Simulation summary

DFT (r2SCAN) predicts that an O vacancy with added H near the interface of amorphous Al2O3 on amorphous SiO2 (0.6 Å into the amorphous Al2O3 from interface 1) (remark: one site in one model; includes a wider rearrangement of the stack; not checked against measurements) has a H dissociation energy to interstitial H 3.6 Å into a-SiO₂, E_F at mid-gap of a-Al₂O₃ of 2.37 eV and an energy to release H to an interstitial site 3.6 Å into amorphous SiO₂, Fermi level at the CBM of amorphous Al₂O₃ of 0.80 eV.